hafnon (HfO₄Si), F substituting for O (FO), charge 0, spin 1/2, about Cs symmetry, nucleus: O with 1 Si at 1.65 Å and 2 Hf at 2.15 to 2.18 Å, 2.65 Å from the atom with the most spin | HSE (remark: this charge is never the stable one) | principal component of A(¹⁷O) with the smallest absolute value -57.6 MHz | intermediate-magnitude principal value of the ¹⁷O hyperfine tensor -57.6 MHz | ¹⁷O HFC principal value Aii (greatest in magnitude) -89.5 MHz | core spin-polarisation contribution to A_iso(¹⁷O) 7.44 MHz